First-principles data

| formula | space group | functional | hyperbolic spectral bandwidth Δ(ħω) [eV] | average interband dielectric loss factor ε″ over the 800–2500 nm band |
|---|---|---|---|---|
| Ga3Ge | P4/mmm | r²SCAN | 0.00 | 51 |
| LaMgBi2 | P4/mmm | r2SCAN+rVV10 | 0.00 | 20 |